{"formula": "gaseous OsO2Cl2", "case": "name: dichlorodioxoosmium", "xc": "ωB97M-V//ωB97X-D3(BJ)", "Os 5d AO contribution to the excess-electron MO (optimized anion) [%]": 50, "O 2p AO contribution to the excess-electron MO (optimized anion) [%]": 42, "Cl 3p AO contribution to the excess-electron MO (optimized anion) [%]": 6, "√⟨r²⟩ of the excess-electron orbital at the anion's equilibrium structure [Å]": 1.6}
{"formula": "gaseous OsBr3", "case": "name: osmium tribromide", "xc": "ωB97M-V//ωB97X-D3(BJ)", "Os 5d AO contribution to the excess-electron MO (optimized anion) [%]": 82, "Os 6s AO contribution to the excess-electron MO (optimized anion) [%]": 17, "√⟨r²⟩ of the excess-electron orbital at the anion's equilibrium structure [Å]": 1.3}